Computed values

[r2SCAN meta-GGA] GaLaSi [Pmma]: wavelength (dip in reflectance) = 480 nm, reflectance (dip in reflectance) = 43 %
[r2SCAN meta-GGA] IrMg3Sc3Ge2 [P-62m]: states at the Fermi level = 0.48 per eV per atom
[r2SCAN meta-GGA] Sc5RhGa4 [P4/mmm]: volume = 18.2 Å³/atom
[r²SCAN+rVV10] Sn4GeSe5 [I4]: nearest neighbours (Ge–Se) = 2.58 Å, nearest neighbours (Sn–Se) = 2.84 Å